According to DFT-r2SCAN, AlCu$_{2}$GaS$_{4}$ in I$\bar{4}$, #82 has a total magnetic moment per atom of 0.00 Bohr magnetons per atom.
According to PBEsol+DMFT at 300 K with a fixed double counting, paramagnetic, CCoLu in P4$_{2}$/mmc, #131 (double counting: fixed, bands: pbesol, kelvin: 300) has a DMFT bandgap E$_{g}$ in the PM phase of 0.0 eV, a m*/m$_{band}$ (DMFT) of 2.34, a linear specific-heat coefficient γ (DMFT, per f.u.) of 16.0 mJ/(mol K²), a largest screened local moment along one axis from paramagnetic DMFT of 0.46 μ_B and a largest single-axis instantaneous local moment from dynamical mean-field theory of 1.53 μ_B.
According to r²SCAN+U, the (100) surface of Mg30CoAlO32 in P4/mmm has a surface energy σ of 1.08 J m-2.
According to DFT-r2SCAN, the (113) surface of B$_{3}$CoRe$_{2}$Sc in Cmcm, #63 has a surface energy σ of 2.54 J m-2.
At the DFT-r2SCAN level, FeIr2Be in Fm-3m shows a modulus of rigidity (G) of 129 GPa and a Young's modulus E of 334 GPa.
According to r²SCAN+rVV10, AsClTe in P6$_{3}$mc, #186 has an atomic volume of 27.0 A^3/atom.
According to DFT-r2SCAN, GeN$_{4}$Zn$_{2}$Zr in Pc, #7 has a ΔE$_{f}$ of -0.67 eV/atom.
At the DFT-HSE06 level, CrH$_{4}$V in P4/mmm, #123 shows a computed electronic band gap of 0.00 eV.